Simulation summary

We ran HSE06 on r2SCAN+rVV10 geometries on polar orthorhombic (Pca21) ZrO2 with Y on 6.25% of the cation sites and Ta on 6.25% of the cation sites (at zero stress, one Zr28Y2Ta2O64 SQS realization, spatially uniform switching, roles of polar and spacer layers exchanged) (remark: not checked against measurements; the band's highest image may be no saddle; may be too low, as this method's own top may lie elsewhere; another path to the same state is lower) and found that its energy barrier for polarization reversal is 34.5 meV per formula unit.

We ran PBEsol ΔSCF on r2SCAN+rVV10 geometries on an O atom (bonded to H and C, and to Cu of the surface) of intact adsorbed ethylene glycol on clean Cu(111) surface (adsorbate coverage of 1.14 per nm²) and found that its O 1s binding energy (referenced to the Fermi level, calibrated to one measured line) is 532.82 eV.

When gaseous IrI(CO)2 (name: dicarbonyliodoiridium) is calculated with B2GP-PLYP-D3(BJ)//ωB97X-D3(BJ) (remark: not checked against measurements), the ionization energy without geometry relaxation is 9.37 eV, the adiabatic ionization energy is 9.08 eV and the AEA is 2.31 eV.

When Mo (bcc) sigma-5 (310)[001] symmetric tilt boundary containing W (solute replacing Mo at 2.1 Å from the GB plane, coverage of 1 atom per 0.78 nm²) is calculated with r2SCAN meta-GGA (remark: this method missed its lab check), the solute binding energy relative to a substitutional site in bulk Mo, negative if bound is 0.07 eV.

We ran rev-vdW-DF2//r2SCAN+rVV10 on the reaction O-H* + GaEt3 → O-GaEt2* + C2H6 (first ligand exchange) on α-cristobalite SiO2(101) with 4.9 single silanols per nm² (1.63 nm² cell) (remark: r2SCAN+rVV10 missed its lab check on barriers) and found that its activation barrier from the adsorbed state is 0.67 eV, its apparent barrier referenced to separated reactants is -0.16 eV, its activation energy of the reverse reaction starting from the adsorbed products is 1.57 eV and its overall energy barrier including desorption (largest rise from any state to a later one) is 0.67 eV.

When a pair of neutral W and Ir atoms in vacuum (W → Ir (at rest), vs. E_lab, classical scattering on the repulsive part of V(r), lowest state found) is calculated with scalar-relativistic r2SCAN (remark: not checked against measurements), the nuclear stopping cross-section Sn(E) at E = 196 eV is 500 eV Å², the nuclear stopping cross-section Sn(E) at E = 587 eV is 1040 eV Å², the nuclear stopping cross-section Sn(E) at E = 1956 eV is 2120 eV Å² and the nuclear stopping cross-section Sn(E) at E = 5869 eV is 3780 eV Å².

We ran optB88-vdW//rev-vdW-DF2 on the elementary step cyclo[CCH(O)CH2CH2CHCH]* → cyclo[CCH(O)CH2CHCHCH]* + H* on the Ru(10-11) surface (remark: the same calculation in rev-vdW-DF2 missed its lab check) and found that its ETS − EIS, with the adsorbed reactant as initial state is 0.38 eV.

We ran ωB97M-V//ωB97X-D3(BJ) on the gas-phase dissociation LuMe3 → LuMe2 + CH3 (remark: not checked against measurements) and found that its ΔE_diss(0 K) is 2.90 eV.

We ran DFT (PBEsol) on wurtzite GaN with Li on 2.08% of the cation sites and Ti on 4.17% of the cation sites (stress-free, one quasi-random Ga45Ti2LiN48 cell, single domain) (remark: the same calculation in r2SCAN+rVV10 missed its lab check) and found that its d33 piezoelectric coefficient is 3.1 pm/V, its d31 piezoelectric coefficient is -1.6 pm/V, its d15 piezoelectric coefficient is -3.1 pm/V and its film piezoelectric modulus d33,f under substrate clamping, along c is 2.26 pm/V.

We ran r2SCAN with semicore states on an In atom (bonded to 6 O at 2.12 to 2.45 Å) in amorphous In-Ga oxide (In:Ga = 2:1) (defect-free, quenched sample 1) (remark: such values missed their lab check, which had only other elements; a learned potential made the glass) and found that its ¹¹⁵In quadrupole coupling C_Q (eQV_zz/h) is 266 MHz.

When a pair of neutral Sc and Br atoms in vacuum (lowest-energy state found, with respect to the isolated atoms) is calculated with scalar-relativistic MP2 (remark: not checked against measurements; less sure, as one determinant describes the pair poorly), the V(r = 1.1 Å) is 81.77 eV.

We ran B2GP-PLYP-D3(BJ)//ωB97X-D3(BJ) on gaseous SeI (name: selenium monoiodide) (remark: not checked against measurements) and found that its ionization energy without geometry relaxation is 8.72 eV, its adiabatic ionization energy is 8.71 eV and its AEA is 2.40 eV.

We ran HSE06//r2SCAN+rVV10 on the reaction O(surface) + F2(g) → 2 F(surface) + 1/2 O2(g) on rearranged, initially bare monoclinic HfO2(001) surface in which 8.5 O atoms per nm² have each been replaced by 2 F (1.05 nm² surface cell) (remark: not checked against measurements; a rebuilt layer, which a real surface needn't reach) and found that its cumulative average reaction energy up to this coverage, starting from zero is -5.05 eV.

We ran rev-vdW-DF2 on dissociation of adsorbed SiI2CH3 into SiICH3* and I* on Si-terminated C54 TiSi2(111) (remark: this method missed its lab check) and found that its ETS − EIS, with the adsorbed reactant as initial state is 0.11 eV.

We ran PBE0-D3(BJ)//ωB97X-D3(BJ) on the gas-phase dissociative electron attachment e⁻ + SbHCl → SbH + Cl⁻ (remark: not checked against measurements) and found that its thermodynamic threshold energy at 0 K is -0.35 eV.

When SiH2Cl2 on clean Al(111) (associative (non-dissociative) adsorption at 0.91 nm⁻²) is calculated with r2SCAN+rVV10 (remark: partly dissociated, with a bond stretched by over 18%; at best metastable, as a reacted form is lower in r2SCAN+rVV10), the work function change upon adsorption is 0.34 eV.